How well do first-principles methods describe orthorhombic WTe2?

### Formation energy
| source | value | notes |
|---|---|---|
| rVV10 | -0.006 eV/atom | calculated |
| revPBE+D3 | -0.082 eV/atom | calculated |
| optB88-vdW | -0.07 eV/atom | calculated |
| r2SCAN+rVV10 | -0.115 eV/atom | calculated |
| DFT-LDA | -0.11 eV/atom | calculated |
| rev-vdW-DF2 | -0.075 eV/atom | calculated |
| DFT (r2SCAN) | -0.12 eV/atom | calculated |
| PBE0 | -0.167 eV/atom | calculated |
| MS2 | -0.131 eV/atom | calculated |
| r2SCAN-L | -0.118 eV/atom | calculated |
| DFT (PBEsol) | -0.107 eV/atom | calculated |
| HSE06+D3(BJ) | -0.138 eV/atom | calculated |
| hybrid DFT (HSE06) | -0.162 eV/atom | calculated |
| DFT (PBE) | -0.096 eV/atom | calculated |
| lab | -38 kJ/mol, or -0.131 eV/atom | formation enthalpy, single crystal, 298.15 K, fluorine combustion calorimetry |

### Density
| source | value | notes |
|---|---|---|
| PBE+D3(BJ) | 9.831 g/cm³ | calculated |
| r2SCAN+D3(BJ) | 9.323 g/cm³ | calculated |
| optB86b-vdW | 9.32 g/cm³ | calculated |
| r2SCAN+rVV10 | 9.23 g/cm³ | calculated |
| vdW-DF3-opt2 | 9.39 g/cm³ | calculated |
| rVV10 | 8.986 g/cm³ | calculated |
| r2SCAN+D4 | 9.15 g/cm³ | calculated |
| lab | 9.43 g/cm³ | - |
| lab | 9.4 g/cm³ | - |
| lab | 9.51 g/cm³ | orthorhombic |